Relaxed structures from a DFT study of Cd on Al's site in Ga3AlP4 (P-43m)

They can include metastable forms and reference structures, such as a clean host or a free molecule. Learned potentials proposed many of the starting structures, and made any amorphous part.

A periodic cell (Al5CdGa18P24, charge +1, net moment 2 μB), relaxed in DD-RSH-CAM:
48
Lattice="-5.4595 -5.4595 5.4595 -5.4595 5.4595 5.4595 -5.4595 0 -10.9189" pbc="T T T"
P -6.802 1.339 -6.818
Ga -8.153 -2.705 -5.491
Al -5.443 -0.012 -5.465
Ga -8.164 2.719 -5.471
P -6.814 -1.346 -4.093
P -9.557 1.382 -4.109
P -9.436 -3.975 -3.969
Ga -13.602 -0.004 -2.775
Ga -2.765 -0.037 -2.761
Ga -10.949 -2.7 -2.7
Ga -8.197 0.012 -2.742
Ga -10.905 2.724 -2.716
Ga -5.464 2.73 -2.724
P -14.901 -1.416 -1.466
P -6.819 -4.08 -1.352
P -4.112 -1.375 -1.368
P -12.279 1.346 -1.36
P -6.821 1.355 -1.366
P -9.547 4.088 -1.355
P -9.552 -1.338 -1.349
Ga -8.194 -2.722 -0.001
Al -10.92 0.006 0.019
Al -5.462 -0.005 -0.018
Ga -8.184 2.715 0
P -4.107 1.345 1.346
P -9.569 -4.084 1.351
P -12.272 -1.371 1.359
P -6.831 -1.348 1.356
P -9.553 1.36 1.365
P -6.825 4.092 1.359
P -1.49 -1.42 1.479
Ga -5.429 -2.71 2.706
Ga -8.184 0.013 2.742
Ga -10.92 2.724 2.72
Ga -5.456 2.724 2.71
Ga -13.615 -0.039 2.757
Ga -2.778 0.016 2.77
P -6.958 -3.978 3.984
P -4.124 -1.361 4.126
P -9.578 -1.335 4.092
P -6.816 1.385 4.102
Cd -5.452 5.413 5.448
Ga -8.236 -2.692 5.479
Al -10.941 -0.001 5.463
Al -5.46 0.025 5.458
Ga -8.212 2.719 5.455
P -6.792 -1.362 6.785
P -9.57 1.341 6.823

A periodic cell (Al5CdGa18P24, net moment 1 μB), relaxed in DD-RSH-CAM with forces of up to 0.15 eV/Å left:
48
Lattice="-5.4595 -5.4595 5.4595 -5.4595 5.4595 5.4595 -5.4595 0 -10.9189" pbc="T T T"
P -6.79 1.327 -6.834
Ga -8.152 -2.683 -5.479
Al -5.423 0 -5.469
Ga -8.166 2.686 -5.489
P -6.793 -1.329 -4.096
P -9.56 1.37 -4.101
P -9.461 -3.951 -4.011
P -12.365 4.007 -4.011
Ga -10.941 -2.688 -2.706
Ga -5.453 -2.721 -2.73
Ga -8.193 0.011 -2.74
Ga -2.724 -0.001 -2.724
Ga -10.947 2.69 -2.708
P -6.833 -4.08 -1.365
P -14.924 -1.447 -1.437
P -4.082 -1.375 -1.36
P -6.821 1.368 -1.369
P -9.559 4.078 -1.372
P -9.556 -1.328 -1.342
P -12.294 1.327 -1.335
Ga -8.19 -2.71 -0.001
Al -10.931 0.001 0.031
Al -5.447 0.005 -0.035
Ga -8.189 2.727 0
P -6.823 -1.32 1.333
P -4.086 1.334 1.332
P -9.552 -4.082 1.357
P -12.292 -1.379 1.355
P -9.559 1.367 1.365
P -6.825 4.083 1.377
Ga -10.923 -2.723 2.728
Ga -5.455 -2.687 2.699
Ga -13.652 -0.022 2.727
Ga -8.188 0.01 2.736
Ga -2.742 -0.023 2.739
Ga -5.432 2.698 2.711
P -6.898 -3.955 4.026
P -9.594 -1.322 4.094
P -4.118 -1.349 4.111
P -6.821 1.375 4.099
Ga -8.229 -2.683 5.459
Al -10.961 0.001 5.47
Al -5.461 0.013 5.457
Ga -8.211 2.692 5.49
Cd -5.468 5.423 5.454
P -6.809 -1.348 6.797
P -9.595 1.332 6.833
Ga -8.18 -0.022 8.175

A periodic cell (Al5CdGa18P24, charge -1), relaxed in DD-RSH-CAM:
48
Lattice="-5.4595 -5.4595 5.4595 -5.4595 5.4595 5.4595 -5.4595 0 -10.9189" pbc="T T T"
P -6.802 1.333 -6.849
Al -5.442 0.004 -5.488
Ga -8.168 2.702 -5.496
Ga -8.174 -2.706 -5.434
P -6.792 -1.324 -4.1
P -9.56 1.375 -4.102
P -9.477 -4.011 -4.013
P -12.359 4.008 -4.017
Ga -2.744 0.03 -2.751
Ga -10.897 -2.704 -2.713
Ga -5.46 -2.715 -2.723
Ga -13.629 -0.034 -2.738
Ga -8.195 0.011 -2.738
Ga -10.953 2.698 -2.705
P -4.079 -1.367 -1.37
P -6.822 1.374 -1.375
P -9.552 4.085 -1.376
P -6.805 -4.084 -1.333
P -9.563 -1.319 -1.334
P -12.295 1.333 -1.324
Ga -8.191 -2.706 -0.002
Al -10.931 0.005 0.038
Al -5.45 0.005 -0.04
Cd -0.001 0.002 0
Ga -8.19 2.734 -0.002
P -9.575 -4.083 1.332
P -6.819 -1.318 1.331
P -4.087 1.335 1.322
P -12.302 -1.365 1.368
P -9.559 1.374 1.373
P -6.83 4.086 1.376
Ga -10.922 -2.715 2.721
Ga -5.482 -2.702 2.708
Ga -8.185 0.011 2.736
Ga -2.752 -0.034 2.734
Ga -5.427 2.7 2.704
Ga -13.636 0.029 2.75
P -6.899 -4.009 4.01
P -4.022 4.011 4.017
P -4.12 -1.366 4.119
P -9.587 -1.326 4.098
P -6.821 1.375 4.101
Ga -8.205 -2.708 5.43
Al -10.94 0.001 5.486
Al -5.46 0.007 5.459
Ga -8.213 2.702 5.493
P -6.8 -1.368 6.797
P -9.58 1.333 6.846

A periodic cell (Al5CdGa18P24, charge +3, net moment 2 μB), relaxed in DD-RSH-CAM:
48
Lattice="-5.4595 -5.4595 5.4595 -5.4595 5.4595 5.4595 -5.4595 0 -10.9189" pbc="T T T"
P -6.859 1.321 -6.834
Ga -8.1 -2.698 -5.603
Al -5.472 -0.02 -5.47
Al -10.906 0.02 -5.424
Ga -8.034 2.709 -5.316
P -6.843 -1.389 -4.128
P -4.128 1.332 -4.141
P -9.518 1.372 -4.121
Ga -8.157 0.012 -2.767
Ga -2.836 -0.015 -2.756
Ga -13.586 0.163 -2.757
Ga -10.781 2.781 -2.77
Ga -5.358 2.656 -2.655
Ga -11.18 -2.471 -2.477
P -6.846 -4.072 -1.392
P -9.491 -1.364 -1.381
P -4.148 -1.365 -1.365
P -12.121 1.405 -1.411
P -6.826 1.358 -1.363
P -9.524 4.136 -1.364
P -14.533 -0.817 -0.796
Cd -0.511 -0.123 -0.144
Ga -8.198 -2.765 0.01
Al -10.837 -0.001 0.013
Al -5.504 -0.012 -0.015
Ga -8.197 2.721 -0.021
P -14.49 0.734 0.748
P -6.867 -1.342 1.341
P -12.062 -1.436 1.425
P -9.537 1.384 1.371
P -4.119 1.359 1.365
P -6.86 4.15 1.362
P -1.591 -1.552 1.575
Ga -5.767 2.49 2.515
Ga -5.525 -2.69 2.709
Ga -8.219 -0.015 2.734
Ga -10.932 2.725 2.704
Ga -13.49 -0.141 2.755
Ga -2.86 -0.005 2.791
P -7.078 -3.916 3.963
P -4.184 -1.399 4.138
P -9.597 -1.312 4.126
P -6.872 1.344 4.177
Al -10.97 0.022 5.436
Ga -8.291 -2.649 5.487
Ga -8.318 2.699 5.46
P -6.867 -1.324 6.815
P -9.651 1.352 6.861

A periodic cell (Al5CdGa18P24, charge +2, net moment 1 μB), relaxed in DD-RSH-CAM with forces of up to 0.18 eV/Å left:
48
Lattice="-5.4595 -5.4595 5.4595 -5.4595 5.4595 5.4595 -5.4595 0 -10.9189" pbc="T T T"
P -7.017 -1.537 -9.327
P -6.859 1.316 -6.833
Ga -8.112 -2.74 -5.624
Al -5.473 -0.025 -5.472
Al -10.908 0.024 -5.41
Ga -8.057 2.726 -5.348
P -6.851 -1.412 -4.135
P -4.129 1.334 -4.144
P -9.516 1.381 -4.113
Ga -8.153 0.013 -2.777
Ga -5.458 -2.717 -2.738
Ga -2.815 0.012 -2.75
Ga -13.582 0.148 -2.726
Ga -5.36 2.666 -2.663
Ga -10.811 2.755 -2.734
Ga -11.189 -2.465 -2.468
P -6.851 -4.079 -1.413
P -9.491 -1.354 -1.378
P -12.098 1.375 -1.397
P -6.821 1.365 -1.368
P -9.522 4.131 -1.368
P -4.117 -1.355 -1.342
P -14.665 -0.913 -0.9
Cd -0.599 -0.076 -0.064
Ga -8.194 -2.764 0.001
Al -10.841 -0.002 0.032
Al -5.489 0.013 -0.011
Ga -8.193 2.724 -0.015
P -14.523 0.659 0.67
P -6.856 -1.329 1.321
P -12.08 -1.442 1.413
P -9.53 1.385 1.382
P -4.1 1.377 1.383
P -6.863 4.144 1.362
Ga -5.705 2.562 2.578
Ga -5.51 -2.674 2.684
Ga -13.523 -0.14 2.716
Ga -8.194 -0.002 2.736
Ga -2.848 -0.034 2.799
P -7.031 -3.896 3.939
P -9.593 -1.302 4.12
P -4.189 -1.391 4.151
P -6.86 1.362 4.183
Al -10.976 0.022 5.44
Ga -8.274 -2.661 5.458
Ga -8.296 2.7 5.514
P -6.873 -1.326 6.816
P -9.646 1.334 6.855
